PBEsol run on CaRhBi (Pnma), (100) face, 7.3 Å thick finished: surface energy σ = 0.83 J m⁻²
PBEsol run on Y4Si3GeO14 (P21) finished: ΔEf = -3.15 eV per atom
vdW-DF2 run on YZr11Ti12Ir12 (Cm) finished: N(E) within ~0.4 eV of EF = 0.838 states/eV per atom
r2SCAN run on CoNi7Si2Ge2 (Pm), substitutional Al impurity at the Ni site (next to 1 Co, 1 Ge, 7 Ni and 4 Si), 1-in-14 replacement finished: N(E) within ~0.4 eV of EF = 0.445 states/eV per atom
BEEF-vdW run on Zn8Se3Te5 (Cm), substitutional Bi impurity at the Te site (site 5 of 5), with 5% bismuth finished: theoretical largest Eg near the Fermi energy = 0.480 eV, theoretical electronic gap between occupied and empty levels = 0.000 eV
MVS run on Co4SiGe (Pmn21) finished: N(E) within ~0.4 eV of EF = 0.892 states/eV per atom, spin polarization ratio near the Fermi energy = -59.70 %, largest on-site spin moment = 1.162 μ_B
HSE06 run on InAlPSb (Cc) finished: minimum interatomic distance = 2.390 Å
PBEsol run on Mg2Pd4In3 (P-3m1), neutral antisite Mg on the Pd sublattice (8-fold site), 36 atoms per supercell finished: N(E) within ~0.4 eV of EF = 0.338 states/eV per atom